Computed values

r²SCAN gives an O vacancy with added 2 F near the interface of amorphous HfO2 on amorphous InGa3Zn2O8 (2.0 Å into the amorphous HfO2 from interface 1) (remark: one site in one model; includes a wider rearrangement of the stack; a lower structure may be missing; not checked against measurements) a binding energy (positive if bound) relative to 2 free F atoms (charge +2 before and after) of 5.94 eV, a binding energy (positive if bound) relative to 2 free F atoms (Fermi level at the VBM of amorphous InGa3Zn2O8) of 5.94 eV, a binding energy (positive if bound) relative to 2 free F atoms (Fermi level at mid-gap of amorphous InGa3Zn2O8) of 6.10 eV and a binding energy (positive if bound) relative to 2 free F atoms (Fermi level at the CBM of amorphous InGa3Zn2O8) of 7.81 eV.
HSE predicts that oxygen vacancy with 2 incorporated fluorine atoms near the interface of amorphous Al2O3 on amorphous InGaZn4O7 (0.1 Å into the amorphous Al2O3 from interface 1) (remark: one site in one model; a nearby site is lower; a lower state of another sort isn't counted; a lower structure may be missing; not checked against measurements) has a binding energy (positive if bound) relative to 2 free F atoms (Fermi level at the VBM of amorphous InGaZn4O7) of 5.29 eV, a binding energy (positive if bound) relative to 2 free F atoms (Fermi level at mid-gap of amorphous InGaZn4O7) of 7.76 eV and a binding energy (positive if bound) relative to 2 free F atoms (Fermi level at the CBM of amorphous InGaZn4O7) of 10.24 eV.
HISS predicts that an O vacancy with added 2 F near the interface of amorphous Al2O3 on amorphous In3GaZn2O8 (0.4 Å into the amorphous Al2O3 from interface 1) (remark: one site in one model; not checked against measurements) has a binding energy (positive if bound) relative to 2 free F atoms (charge 0 before and after) of 11.42 eV.
r²SCAN gives oxygen vacancy with 2 incorporated fluorine atoms near the interface of amorphous SiO2 on amorphous InGaZnO4 (6.4 Å into the amorphous InGaZnO4 from interface 1) (remark: one site in one model; a nearby site is lower; a lower state of another sort isn't counted; a lower structure may be missing; not checked against measurements) a binding energy (positive if bound) relative to 2 free F atoms (Fermi level at the VBM of amorphous InGaZnO4) of 6.48 eV, a binding energy (positive if bound) relative to 2 free F atoms (Fermi level at mid-gap of amorphous InGaZnO4) of 7.99 eV and a binding energy (positive if bound) relative to 2 free F atoms (Fermi level at the CBM of amorphous InGaZnO4) of 9.50 eV.
r²SCAN predicts that an O vacancy with added 2 F near the interface of amorphous Al2O3 on β-Ga2O3(-201) (1.1 Å into the amorphous Al2O3 from interface 1) (remark: one site in one model; not checked against measurements) has a binding energy (positive if bound) relative to 2 free F atoms (charge 0 before and after) of 11.71 eV and a binding energy (positive if bound) relative to 2 free F atoms (Fermi level at the CBM of β-Ga2O3) of 11.71 eV.
r²SCAN gives an O vacancy with added 2 F near the interface of amorphous HfO2 on amorphous InGaZn4O7 (1.0 Å into the amorphous HfO2 from interface 1) (remark: one site in one model; the defect moves or rebonds away from this site; a lower structure may be missing; not checked against measurements) a binding energy (positive if bound) relative to 2 free F atoms (Fermi level at the VBM of amorphous InGaZn4O7) of 5.53 eV, a binding energy (positive if bound) relative to 2 free F atoms (Fermi level at mid-gap of amorphous InGaZn4O7) of 6.85 eV and a binding energy (positive if bound) relative to 2 free F atoms (Fermi level at the CBM of amorphous InGaZn4O7) of 8.17 eV.
HISS gives an O vacancy with added 2 F near the interface of amorphous HfO2 on amorphous In3GaZn2O8 (0.5 Å into the amorphous In3GaZn2O8 from interface 1) (remark: one site in one model; a lower structure may be missing; not checked against measurements) a binding energy (positive if bound) relative to 2 free F atoms (Fermi level at the VBM of amorphous In3GaZn2O8) of 5.28 eV and a binding energy (positive if bound) relative to 2 free F atoms (Fermi level at mid-gap of amorphous In3GaZn2O8) of 8.47 eV.
HSE predicts that oxygen vacancy with 2 incorporated fluorine atoms near the interface of amorphous HfO2 on amorphous InGaZnO4 (0.8 Å into the amorphous InGaZnO4 from interface 1) (remark: one site in one model; includes a wider rearrangement of the stack; not checked against measurements) has a binding energy (positive if bound) relative to 2 free F atoms (charge 0 before and after) of 10.04 eV.
HSE predicts that oxygen vacancy with 2 incorporated fluorine atoms near the interface of amorphous HfO2 on amorphous SiO2 (0.3 Å into the amorphous HfO2 from interface 1) (remark: one site in one model; a lower structure may be missing; not checked against measurements) has a binding energy (positive if bound) relative to 2 free F atoms (Fermi level at the VBM of amorphous HfO2) of 4.31 eV and a binding energy (positive if bound) relative to 2 free F atoms (Fermi level at mid-gap of amorphous HfO2) of 9.86 eV.
HISS predicts that oxygen vacancy with 2 incorporated fluorine atoms near the interface of amorphous Al2O3 on amorphous InGaZnO4 (2.5 Å into the amorphous InGaZnO4 from interface 2) (remark: one site in one model; not checked against measurements) has a binding energy (positive if bound) relative to 2 free F atoms (charge 0 before and after) of 8.89 eV and a binding energy (positive if bound) relative to 2 free F atoms (Fermi level at the CBM of amorphous InGaZnO4) of 8.89 eV.
HISS gives oxygen vacancy with 2 incorporated fluorine atoms near the interface of amorphous HfO2 on amorphous In2O3 (0.6 Å into the amorphous In2O3 from interface 1) (remark: one site in one model; a lower structure may be missing; not checked against measurements) a binding energy (positive if bound) relative to 2 free F atoms (charge +2 before and after) of 6.37 eV, a binding energy (positive if bound) relative to 2 free F atoms (Fermi level at the VBM of amorphous In2O3) of 6.37 eV and a binding energy (positive if bound) relative to 2 free F atoms (Fermi level at mid-gap of amorphous In2O3) of 6.65 eV.
HSE predicts that an O vacancy decorated with 2 F atoms close to the a-Al2O3/bixbyite-In2O3(001) interface (1.9 Å into the amorphous Al2O3 from interface 1) (remark: one site in one model; not checked against measurements) has a binding energy (positive if bound) relative to 2 free F atoms (charge 0 before and after) of 11.75 eV.
r²SCAN gives an O vacancy with added 2 F near the interface of Al2O3 on GaN(0001) (0.8 Å into the amorphous Al2O3 from interface 1, the Ga face, (0001), of GaN against Al2O3) (remark: one site in one model; a lower structure may be missing; not checked against measurements) a binding energy (positive if bound) relative to 2 free F atoms (Fermi level at the VBM of GaN) of 8.03 eV and a binding energy (positive if bound) relative to 2 free F atoms (Fermi level at mid-gap of GaN) of 10.40 eV.
HISS gives an O vacancy with added 2 F near the interface of HfO2/SiO2 on Si0.75Ge0.25(001) strained to Si (0.1 Å into the amorphous SiO2 from interface 1, the upper (001) face of Si0.75Ge0.25 against SiO2) (remark: one site in one model; not checked against measurements) a binding energy (positive if bound) relative to 2 free F atoms (charge 0 before and after) of 9.62 eV, a binding energy (positive if bound) relative to 2 free F atoms (Fermi level at the VBM of Si0.75Ge0.25) of 9.62 eV, a binding energy (positive if bound) relative to 2 free F atoms (Fermi level at mid-gap of Si0.75Ge0.25) of 9.62 eV and a binding energy (positive if bound) relative to 2 free F atoms (Fermi level at the CBM of Si0.75Ge0.25) of 9.62 eV.
r²SCAN gives an O vacancy with added 2 F near the interface of Si4O5N2 on Si(001) (0.3 Å into the amorphous Si4O5N2 from interface 1) (remark: one site in one model; not checked against measurements) a binding energy (positive if bound) relative to 2 free F atoms (charge 0 before and after) of 10.20 eV, a binding energy (positive if bound) relative to 2 free F atoms (Fermi level at the VBM of Si) of 10.20 eV, a binding energy (positive if bound) relative to 2 free F atoms (Fermi level at mid-gap of Si) of 10.20 eV and a binding energy (positive if bound) relative to 2 free F atoms (Fermi level at the CBM of Si) of 10.20 eV.